DFT results

r²SCAN+rVV10 predicts that C₇H₅KO₅S (P1̄, triclinic) has a pressure derivative of the band gap of -66.3 meV/GPa, a theoretical slope of Eg versus the natural logarithm of volume of 1.00 eV, a theoretical dE_g^dir/d ln V of 0.14 eV and a bulk modulus B of 15.1 GPa.
r2SCAN meta-GGA predicts that Pd₃Cu₂Ga (Cmmm, orthorhombic) has a ρλ product along the least favorable axis of 16.7 ×10⁻¹⁶ Ω m².
r2SCAN meta-GGA gives Pd₃AuGa (P1̄, triclinic) a Vzz at the Ga nucleus of 6.01 ×10²¹ V/m², a quadrupole asymmetry parameter for gallium of 0.15, a magnitude of e²qQ/h at the Ga site of 24.8 MHz and a highest Ga NQR frequency of 12.5 MHz.
r2SCAN meta-GGA predicts that La₃Rh₂Zn (P4/mmm, tetragonal) has a mean Bader basin volume V_Bader of La of 22.3 Å³, a mean Bader basin volume V_Bader of Rh of 26.1 Å³ and a mean Bader basin volume V_Bader of Zn of 25.6 Å³.
r2SCAN meta-GGA predicts that Fe₂Rh₃Ir₃ (Pmmm, orthorhombic) has a mean Bader basin volume V_Bader of Fe of 9.4 Å³, a mean Bader basin volume V_Bader of Rh of 14.0 Å³ and a mean Bader basin volume V_Bader of Ir of 16.0 Å³.
r2SCAN meta-GGA predicts that Zr4O5N2 (P1) has an effective mass of holes in a direction inclined at 3° to [110] of 0.56 mₑ, an effective mass of holes at 9° to the ab-plane normal of 2.2 mₑ and an effective mass of holes in a direction inclined at 9° to [11̄0] of 2.9 mₑ.
r²SCAN+rVV10 gives Ba₁₁GaSb₉ (Iba2, orthorhombic) a ΔE_hull of 7 meV atom⁻¹, a cohesive energy (E_coh) of 3.76 eV/atom, a volumetric mass density of 5.44 g cm⁻³ and a formation energy E_f calculated with spin–orbit coupling (SOC) of -1.255 eV/atom.
r2SCAN meta-GGA gives BaYMgNbO₆ (P1, triclinic) an elastic tensor component C11 of 276 GPa, an elastic tensor component C12 of 99.8 GPa, an elastic tensor component C13 of 79.7 GPa, an elastic tensor component C22 of 243 GPa, an elastic tensor component C23 of 79.1 GPa and an elastic tensor component C33 of 244 GPa.
r²SCAN+rVV10 gives Cm₂BrCl₅ (Pm, monoclinic) an atomic volume of 25 A^3/atom.
r2SCAN meta-GGA predicts that Na₂MnNp₂S₆ (C2/m, monoclinic) has a mean Bader basin volume V_Bader of Na of 9.6 Å³, a mean Bader basin volume V_Bader of Mn of 12.4 Å³, a mean Bader basin volume V_Bader of Np of 18.9 Å³ and a mean Bader basin volume V_Bader of S of 32.3 Å³.
r²SCAN+rVV10 predicts that Mg₂InBi (P2₁/m, monoclinic) has an unscreened free-electron (Drude) plasma energy of 3.91 eV, a lowest principal unscreened plasma frequency of 3.46 eV, an energy of the lowest-lying plasmon of 12.34 eV, a solar absorptance αs (opaque) of 36 %, a fraction of daylight transmitted by a 10-nm-thick film of 12 % and a bandwidth of hyperbolic dispersion of 0.00 eV.
r2SCAN meta-GGA gives Tm9Fe10Ge10 (Immm) a dNN(Fe–Fe) of 2.47 Å, a closest Fe–Ge contact distance of 2.49 Å, a dNN(Ge–Ge) of 2.69 Å, a closest Tm–Ge contact distance of 2.78 Å and a closest Tm–Fe contact distance of 3.00 Å.
r²SCAN+SOC gives Sn₂VF₆ (P3̄m1, trigonal) an orbital contribution to the V magnetic moment with spins oriented along the c axis of -0.036 μB and a m_orb(V) for M ∥ a of -0.034 μB.
r2SCAN meta-GGA predicts that AgB4O6F (C2) has a ⟨q_Bader⟩(Ag) of 0.79 e, a ⟨q_Bader⟩(B) of 2.44 e, a ⟨q_Bader⟩(O) of -1.62 e and a ⟨q_Bader⟩(F) of -0.86 e.
r2SCAN meta-GGA gives Mg₃PdGa₃ (C2/m, monoclinic) an elastic tensor component C44 of 35.3 GPa, an elastic tensor component C55 of 55.0 GPa, an elastic tensor component C66 of 30.7 GPa, an elastic tensor component C15 of -0.5 GPa, an elastic tensor component C25 of -4.4 GPa and an elastic tensor component C35 of 6.4 GPa.
HSE06 hybrid DFT predicts that C₈H₆Br₂CuN₂ (C2/m, monoclinic) has a magnitude of the largest Cu magnetic moment within atomic spheres of 0.63 μB.
r2SCAN meta-GGA gives NiAsS (P2₁3, cubic) an optical dielectric constant (real part, 633 nm) of 5.9 and an optical dielectric constant (imaginary part, 633 nm) of 15.
r2SCAN meta-GGA gives Ca2Ir3Al (P63/mmc) a closest Ir–Al contact distance of 2.61 Å and a dNN(Ca–Ca) of 2.91 Å.
r2SCAN meta-GGA gives La₆PdAu₂ (P2₁/c, monoclinic) a magnetic polarization J of 0.049 T and a spin polarisation P(EF) of 3 %.
r2SCAN meta-GGA predicts that Ir₂Zn (Cm, monoclinic) has an elastic tensor component C46 of 19.7 GPa.
r2SCAN meta-GGA predicts that Ho2Pd2Pb (P4/mbm) has an Im ε_inter at ħω = 3 eV of 15 and an Im ε_inter at ħω = 5 eV of 6.6.
HSE06 hybrid DFT predicts that LiScNpS4 (Imma) has a theoretical Eg^dir of 2.69 eV.
r2SCAN meta-GGA gives CaCu₂GaGe (Imm2, orthorhombic) a ħω_p of 5.50 eV, an rms band velocity at the Fermi level of 7.50 ×10⁵ m/s, a ρ·λ of 12.9 ×10⁻¹⁶ Ω m², a smallest principal plasma frequency of 4.78 eV, an ωp,max of 6.22 eV and a ρ0λ along the best axis of 11.4 ×10⁻¹⁶ Ω m².
r²SCAN shifted to the HSE06 gap gives Na₂PdH₂F₈ (C2/m, monoclinic) a refractive index n (λ → ∞) of 1.57, an electronic part of the relative permittivity (εel) of 2.46, an optical constant n at 589 nm of 1.59, a long-wavelength Δn of 0.016, a birefringence at 589 nm of 0.017 and an Abbe number Vd of 32.